First-principles data

molecular O2 interstitial defect in amorphous GaZnO (Ga/Zn = 1/2), at a site beside a void where it rests at charge 0 as a triplet O2 molecule, with O–Zn bonds of 2.46 Å and 2.36 Å
functional: HSE06 (relaxed in HSE06)
remark: a learned potential made the glass; not checked against measurements, and a related check on crystals missed; one site in one model
transition level below conduction band (0/-2): 0.93 eV
transition level below conduction band (0/-1): 1.19 eV
transition level below conduction band (-1/-2): 0.67 eV

Ta2AlC [P63/mmc], Cl hopping between interstitial positions
functional: PBEsol on rescaled r²SCAN geometries
remark: not checked against measurements
migration barrier for diffusion in three dimensions (without zero-point energy): 6.08 eV
migration barrier for diffusion in three dimensions (with zero-point energy from r2SCAN): 6.09 eV

Si–N bond cleavage in the silicon nitride cluster model Si(NH2)F2-N(SiH3)2 by HF with H3PO4 in aqueous solution, associative reaction path, 1 M etchant as a preformed complex, 3 added explicit waters
functional: LC-ωPBE-D3(BJ)/SMD//B3LYP-D4
remark: this method missed its lab check; in ωB97M-V/SMD it lies below a neighboring minimum, so is no barrier from that side
Gibbs energy of the third transition state relative to the separated reactants (2 H transfers, 25 °C): -52.8 kJ/mol

wurtzite GaN [P63mc], Li on Ga's site next to O on N's site, charge +1, spin 1, about C1 symmetry, nucleus: Ga with 4 N at 1.93 to 1.95 Å, 1.95 Å from the atom with the most spin, the 2nd highest in isotropic coupling's size of 3 such
functional: HSE06
remark: the isotropic part lacks core polarization
isotropic ⁶⁹Ga hyperfine coupling a: -51.3 MHz
axial ⁶⁹Ga hyperfine coupling b (A∥ = a + 2b): 0.78 MHz